{"formula": "PbS2", "sg": "P-3m1", "case": "(01-11) surface plane", "xc": "r²SCAN+rVV10", "γ_surf [J m-2]": 0.25}
{"formula": "ZnCrF5", "sg": "C2/c", "case": "(11-2) surface plane", "xc": "r²SCAN+U", "γ_surf [J m-2]": 0.58}
{"formula": "Ti5Co", "sg": "Cmcm", "case": "(010) surface, no spin", "xc": "r2SCAN", "γ_surf [J m-2]": 2.04}
{"formula": "TiNb2C3", "sg": "C2/m", "case": "(131) surface plane", "xc": "r2SCAN", "γ_surf [J m-2]": 1.65}
{"formula": "HfMoP", "sg": "P-62m", "case": "(21-31) surface plane", "xc": "r2SCAN", "γ_surf [J m-2]": 2.53}
{"formula": "β-BiI", "case": "(101) surface plane", "xc": "r²SCAN+rVV10", "γ_surf [J m-2]": 0.15}
{"formula": "Ca2PtSi2", "sg": "Immm", "case": "(001) surface plane", "xc": "r2SCAN", "γ_surf [J m-2]": 0.93}
{"formula": "KZnP", "sg": "P63/mmc", "case": "(11-24) surface plane", "xc": "r2SCAN", "γ_surf [J m-2]": 0.52}
{"formula": "Sc3RhO6", "sg": "R-3", "case": "(11-20) surface plane", "xc": "r2SCAN", "remark": "may be polar", "γ_surf [J m-2]": 1.74}
{"formula": "K2In7", "sg": "P-3m1", "case": "(10-11) surface plane", "xc": "r2SCAN", "γ_surf [J m-2]": 0.40}
{"formula": "Si2(CN2)N2", "sg": "Aea2", "case": "(011) surface", "xc": "r2SCAN", "remark": "may be polar", "γ_surf [J m-2]": 1.82}
{"formula": "C15 LaOs2", "sg": "Fd-3m", "case": "(111) surface plane", "xc": "r2SCAN", "γ_surf [J m-2]": 1.33}